Computed values

DFT-r2SCAN gives an O atom (bonded to 4 In at 2.09 to 2.29 Å) in non-crystalline In–Ga–Zn oxide with [In]:[Ga]:[Zn] = 2:1:1 (defect-free, quenched sample 6) (remark: such values missed their lab check; a learned potential made the glass) a ¹⁷O C_Q of -1.86 MHz and a quadrupolar asymmetry parameter ηQ of 0.57.

DFT-r2SCAN predicts that an O atom (bonded to 1 In, 1 Ga and 2 Zn; 2.53 Å from the defect) at interstitial H (charge +1; as a hydroxyl; nearest metals Ga at 2.4 Å, Zn at 2.5 Å, Zn at 2.7 Å, Zn at 2.8 Å and Ga at 2.9 Å) in InGaZnO4 with an amorphous structure (remark: such values missed their lab check; a learned potential made the glass; includes a lasting rearrangement of the glass) has a ¹⁷O C_Q of -3.07 MHz and a quadrupolar asymmetry parameter ηQ of 0.67.

DFT-r2SCAN gives an O atom (bonded to 1 In, 1 Ga and 1 Zn; 3.85 Å from the defect) at interstitial H (charge -1; as a hydroxyl; nearest metals Zn at 2.4 Å, In at 2.7 Å, Ga at 2.7 Å, Zn at 2.7 Å and In at 2.8 Å) in amorphous In-Ga-Zn oxide (In:Ga:Zn = 1:3:2) (remark: such values missed their lab check; a learned potential made the glass; metals trap two of the electrons, and in HSE06 such forms are almost never as stable as charge +1; includes a lasting rearrangement of the glass; the sign means little, as η is near 1) a ¹⁷O C_Q of 3.41 MHz and a quadrupolar asymmetry parameter ηQ of 0.93.

HSE06 on r2SCAN geometries predicts that an O atom (bonded to 3 In; 3.15 Å from the defect) at interstitial H (charge +1; as a hydroxyl; nearest metals Zn at 2.2 Å, Ga at 2.4 Å, In at 2.5 Å, In at 2.8 Å and In at 2.9 Å) in non-crystalline In–Ga–Zn oxide with [In]:[Ga]:[Zn] = 5:1:3 (remark: such values missed their lab check; a learned potential made the glass) has a ¹⁷O C_Q of 5.44 MHz.